Simulation summary

[r2SCAN meta-GGA] HfB2 (space group P6/mmm), interstitial Sn (Sn_i) diffusion (remark: not checked against measurements; may not be converged with the cell's size): highest saddle-point energy along the Sn diffusion path relative to bulk Sn = 17.18 eV
[harmonic transition-state theory on RPBE//rev-vdW-DF2] Ir(100): C2H6* → 2 CH3* (remark: only an estimate, as no saddle converged): base-10 logarithm of the per-site reverse rate constant in s⁻¹ at 300 °C and unit coverages = 0.0, log₁₀ of the surface reaction probability per collision from the gas phase at 300 °C = -18.9
[r2SCAN-D4//ωB97X-D3(BJ)] exchange reaction MoCl4(g) + GeH4(g) → MoHCl3(g) + GeH3Cl(g) (remark: not checked against measurements): enthalpy change from reactants to products at 298 K = 48.6 kJ/mol
[RPBE on rescaled r2SCAN geometries] an extra C atom in amorphous MoN, in one cell, at the most stable site, with nearby atoms Mo 2.07, Mo 2.10, Mo 2.13, Mo 2.17, Mo 2.22, Mo 2.29 Å away, without zero-point energy (remark: not checked against measurements; a learned potential made the glass): solution energy per solute atom at the energetically preferred site, with respect to diamond = -0.05 eV
[transition-state theory with Eckart tunneling on PW6B95-D3(BJ)//ωB97X-D3(BJ)] abstraction Al(C2H5)3(g) + F(g) → Al(CH3CH)(C2H5)2(g) + HF(g) (remark: in ωB97M-V at 300 °C it's limited by collisions, so only an upper bound; overstated, as the saddle lies below the reactants; the pair may be trapped as a complex): base-10 logarithm of the limiting high-pressure rate constant k_∞ in cm³ molecule⁻¹ s⁻¹ at 100 °C = -9.3, base-10 logarithm of the limiting high-pressure rate constant k_∞ in cm³ molecule⁻¹ s⁻¹ at 200 °C = -9.2, base-10 logarithm of the limiting high-pressure rate constant k_∞ in cm³ molecule⁻¹ s⁻¹ at 300 °C = -9.2, base-10 logarithm of the limiting high-pressure rate constant k_∞ in cm³ molecule⁻¹ s⁻¹ at 400 °C = -9.1
[rev-vdW-DF2] bare WC(0001), ending in W, ordered monolayer of the phosphonic acid C18H39O3P (R-PO(OH)2 → RPO3H* + ½ H2, R = octadecyl) (remark: this kind of calculation missed its lab check): surface density that minimises the energy per adsorbed molecule (3.42, 3.9 and 4.55 compared) = 4.55 molecules/nm²
[r2SCAN meta-GGA] HfN (space group Fm-3m), (111) cleavage, split across an interplanar gap of 1.31 Å, exposing nitrogen on one face and hafnium on the opposite face: areal density of broken bonds = 33.9 per nm², longitudinal stiffness coefficient C_nnnn along the plane normal n = 468 GPa
[r2SCAN meta-GGA] Ni3Si (space group Pm-3m), Br trapped at a vacancy of Ni (remark: not checked against measurements; the small cell strains the interstitial, raising its energy): log₁₀(N_vac/N_host) for a trapped Br fraction of 0.5 at T = 100 °C = -61.2, log₁₀(N_vac/N_host) for a trapped Br fraction of 0.5 at T = 400 °C = -33.9, log₁₀(N_vac/N_host) for a trapped Br fraction of 0.5 at T = 800 °C = -21.2